1. tetragonal BaYNO (P4/mmm, No. 123): LDA lowest zone-center optical phonon frequency (negative if imaginary) -333.6 cm-1
2. tetragonal Y2ZrP3 (I4/mmm, No. 139), biaxially strained by -0.5% in the (001) plane: r²SCAN lowest zone-center optical phonon frequency (negative if imaginary) 106.5 cm-1
3. CsRbHCl (R3m), +1.6% biaxial strain in the (0001) plane: PET-OMat-S (machine-learned potential) lowest zone-center optical phonon frequency (negative if imaginary) 47.69 cm-1
4. orthorhombic Zr3VN4 (Pmm2, No. 25): PBEsol lowest zone-center optical phonon frequency (negative if imaginary) 161.6 cm-1, electron-phonon coupling parameter 0.573, electronic MFP λe (T = 300 K) 3.320 nm
5. hexagonal WRu3Co2 (P-6m2, No. 187): HISS (remark: doubtful) lowest zone-center optical phonon frequency (negative if imaginary) 52.46 cm-1
6. trigonal NiCu3Ag2 (P-3m1, No. 164), +2% uniaxial strain parallel to [0001]: HSE06 lowest zone-center optical phonon frequency (negative if imaginary) 40.55 cm-1
7. NaAgF6 (R-3), +2% uniaxial strain along [1-100]: r²SCAN lowest zone-center optical phonon frequency (negative if imaginary) 90.27 cm-1, ε∞ (isotropic average) 2.699, zero-frequency electronic refractive index (directional average) 1.643
8. tetragonal K2CdSiO4 (I-4, No. 82): r2SCAN+D3(BJ)-ATM lowest zone-center optical phonon frequency (negative if imaginary) 61.67 cm-1, ε∞ (isotropic average) 2.828, zero-frequency electronic refractive index (directional average) 1.682, birefringence Δn (ne − no) -0.034